Calculated properties

## C54 RuAl2
derived from r²SCAN and from AFQMC on cohesion (with the RPA's size correction) results
AFQMC cohesive energy density: 0.3965 eV/Å³

## SrAg2S2 [#164]
derived from r²SCAN and from AFQMC on cohesion (with the RPA's size correction) results
AFQMC cohesive energy density: 0.166 eV/Å³

## LiGe2N3 [#36]
derived from r²SCAN and from AFQMC on cohesion (with the RPA's size correction) results
AFQMC cohesive energy density: 0.4081 eV/Å³

## ZnBeSi2N4 [#82]
derived from r²SCAN and from AFQMC on cohesion (with the RPA's size correction) results
AFQMC cohesive energy density: 0.5789 eV/Å³

## Na2Sn(BO3)2 [#148]
derived from r²SCAN and from AFQMC on cohesion (with the RPA's size correction) results
AFQMC cohesive energy density: 0.507 eV/Å³

## scheelite CaWO4
derived from r²SCAN and from AFQMC on cohesion (with the RPA's size correction) results
AFQMC cohesive energy density: 0.4942 eV/Å³

## YAl2N3 [#36]
derived from r²SCAN and from AFQMC on cohesion (with the RPA's size correction) results
AFQMC cohesive energy density: 0.4809 eV/Å³

## Be2C [Fm-3m]
derived from r²SCAN and from AFQMC on cohesion (with the RPA's size correction) results
AFQMC cohesive energy density: 0.7705 eV/Å³

## LiBC [#194]
derived from r²SCAN and from AFQMC on cohesion (with the RPA's size correction) results
AFQMC cohesive energy density: 0.7235 eV/Å³

## LiCaP [#62]
derived from r²SCAN and from AFQMC on cohesion (with the RPA's size correction) results
AFQMC cohesive energy density: 0.1833 eV/Å³

## NaZnP [#129]
derived from r²SCAN and from AFQMC on cohesion (with the RPA's size correction) results
AFQMC cohesive energy density: 0.1334 eV/Å³

## CaC2 [#139]
derived from r²SCAN and from AFQMC on cohesion (with the RPA's size correction) results
AFQMC cohesive energy density: 0.3643 eV/Å³

## Al2CS [I-42d]
derived from r²SCAN and from AFQMC on cohesion (with the RPA's size correction) results
AFQMC cohesive energy density: 0.3408 eV/Å³

## SrGeTeO6 [#149]
derived from r²SCAN and from AFQMC on cohesion (with the RPA's size correction) results
AFQMC cohesive energy density: 0.3498 eV/Å³

## KLiZnS2 [#119]
derived from r²SCAN and from AFQMC on cohesion (with the RPA's size correction) results
AFQMC cohesive energy density: 0.1614 eV/Å³

## BeGeN2 [#33]
derived from r²SCAN and from AFQMC on cohesion (with the RPA's size correction) results
AFQMC cohesive energy density: 0.5564 eV/Å³